Simulation summary

| Formula | Symmetry | Method | E$_{form}$ [eV per atom] |
|---|---|---|---|
| CaN$_4$Nb$_2$Zr | Pnnm | r2SCAN | -1.56 |
| NaPZn | F$\bar{4}$3m | PBE | -0.27 |